Calculated properties

We ran DFT-r2SCAN on PbSb2O6-type CaSb₂O₆ and found that its computed energy band gap is 3.62 eV. When it is measured, the band gap is 3.6 eV (layered structure).
When SrInIO6 in P-31c is calculated with DFT-r2SCAN, the magnetic moment per atom is 0.00 μB/atom.
We ran DFT-r2SCAN on Ta2N in P-31m and found that its calculated density is 15.68 g/cm^3, its energy above the lowest-energy combination of other phases is -107 meV/atom, its cohesive energy (E_coh) is 7.89 eV/atom and its total density of states (TDOS) at EF is 0.29 per eV per atom. As measured, Ta2N (P63/mmc) has a cohesive energy of 7.98 eV per atom (atomization enthalpy at 298 K, thermochemical cycle). As measured, Ta2N (hexagonal) has a density of 15.86 g/cm³.
We ran DFT-r2SCAN on the tetragonal YCu₄Si₃(101) surface in P4/mmm and found that its work function Φ is 3.35 eV.
When monoclinic Y₂Te₄O₁₁ in C2/c (gap: HSE06, wavelength: 589, thickness: 500) is calculated with DFT-r2SCAN, the computed Kane energy EP of the lowest direct interband transition is 0.31 eV.
When orthorhombic ZrTa₃B₄ in Pmm2 is calculated with DFT-r2SCAN, the calculated density is 11.96 g/cm^3, the energy above the lowest-energy combination of other phases is 25 meV/atom, the cohesive energy (E_coh) is 7.63 eV/atom and the total density of states (TDOS) at EF is 0.22 per eV per atom.
When ZrZn in Pm-3m (wavelength: 633, thickness: 10) is calculated with r²SCAN, for the best-conducting or the mean polarisation (remark: above a zero of ε1 at 0.22 eV that is too damped to count), the first plasmon energy Ep (best-conducting or mean polarisation) is 15.27 eV.
When trigonal TiTeS in P3m1 is calculated with r²SCAN+D4, the enthalpy of formation is -1.19 eV/atom.